Computed values

Cd2AsCl [R3m] was studied in optB88-vdW (remark: without LO-TO splitting), where its highest Γ-point phonon frequency equals 205 cm-1.

Within DFT (PBEsol), NbAl2 [I4/mmm, tetragonal] (remark: without LO-TO splitting) is found to have a highest Γ-point phonon frequency of 327 cm-1.

Within DFT (PBEsol), barium ditelluride (BaTe2) [I4/mcm, tetragonal] (under biaxial strain of +2% in the (001) plane) (remark: without LO-TO splitting) is found to have a highest Γ-point phonon frequency of 171 cm-1.

Within MACE-MPA-0 (machine-learned potential), half-Heusler MnAuSb (remark: not the ground state; without LO-TO splitting) is found to have a highest Γ-point phonon frequency of 116 cm-1.

Within DFT (PBE), ScCu2GaO4 [P-3m1] (remark: without LO-TO splitting) is found to have a highest Γ-point phonon frequency of 713 cm-1.

Within PBE+D3(BJ), ordered GaTe0.5Se0.5 [R3m, rhombohedral] (remark: without LO-TO splitting) is found to have a highest Γ-point phonon frequency of 293 cm-1.

Within PET-OMat-S (machine-learned potential), Cd6S4SeTe [P3m1, trigonal] (remark: without LO-TO splitting) is found to have a highest Γ-point phonon frequency of 275 cm-1.

SnGeSi4 [Imm2, orthorhombic] (under biaxial strain of -2.25% in the (001) plane) was studied in GFN1-xTB (tight binding) (remark: without LO-TO splitting), where its highest Γ-point phonon frequency equals 476 cm-1.

fct iron platinum (under biaxial strain of -1% in the (001) plane) was studied in MEAM (force field) (remark: without LO-TO splitting), where its highest Γ-point phonon frequency equals 224 cm-1.

ordered In0.5Ga0.5Se [P-3m1, trigonal] (under biaxial strain of -1.2% in the (0001) plane) was studied in PET-OMAD-S+D3(BJ) (machine-learned potential) (remark: without LO-TO splitting), where its highest Γ-point phonon frequency equals 275 cm-1.

Within PET-OMat-S (machine-learned potential), InBPAs [Pmm2, orthorhombic] (remark: without LO-TO splitting) is found to have a highest Γ-point phonon frequency of 580 cm-1.

scandium tantalate (ScTaO4) [Pmn21, orthorhombic] was studied in DFT (PBEsol) (remark: without LO-TO splitting), where its highest Γ-point phonon frequency equals 981 cm-1.

Within PET-OMat-S (machine-learned potential), ordered Ta0.5Nb0.5N [P-3m1, trigonal] (remark: without LO-TO splitting) is found to have a highest Γ-point phonon frequency of 566 cm-1.

BaPbTi2O6 [Fm-3m, cubic] was studied in DFT (PBEsol) (remark: without LO-TO splitting), where its highest Γ-point phonon frequency equals 766 cm-1.

Within MACE-MPA-0 (machine-learned potential), Zr4Al2CO [P-3m1, trigonal] (remark: without LO-TO splitting) is found to have a highest Γ-point phonon frequency of 488 cm-1.

Within PBEsol+D3(BJ), Bi3Sb [R3m] (+0.5% biaxial strain in the (0001) plane) (remark: without LO-TO splitting) is found to have a highest Γ-point phonon frequency of 131 cm-1.